H-covered Si(001)-2×1, strained by −3.0% in its plane, reaction SiH2(g) + H* → SiH3* (insertion in a surface bond) at a surface Si atom, 2.22 nm² cell / rev-vdW-DF2//r²SCAN+rVV10 (remark: not checked against measurements; a structure isn't fully relaxed) / pre-reaction adsorption energy, negative when bound -1.11 eV / E(product) − E(separated reactants) -2.75 eV
hydroxylated (101) surface of α-cristobalite SiO2 with 4.9 single silanol groups nm⁻², etch step (*O)2SiF2 + H(g) → (*O)SiHF2 + *O• (H• breaking the Si-O back bond, from the Si side; once the site has reacted with 1 HF), 1.63 nm² surface cell / r²SCAN+rVV10 (remark: not checked against measurements) / binding energy of the reactant on the surface before reaction (negative if bound) -0.08 eV / energy of the product relative to the separated reactants 1.73 eV